Calculated properties

According to DD-RSH-CAM, a Cr dopant on a Zn site in zinc-blende ZnS has a nearest-neighbour Cr–S distance, charge state +1 of 2.30 Å, a Δr(Cr) from the lattice site, q = +1 of 0.11 Å, a nearest-neighbour Cr–S distance, charge state 0 of 2.38 Å, a Δr(Cr) from the lattice site, q = 0 of 0.02 Å, a nearest-neighbour Cr–S distance, charge state -1 of 2.43 Å and a Δr(Cr) from the lattice site, q = -1 of 0.01 Å.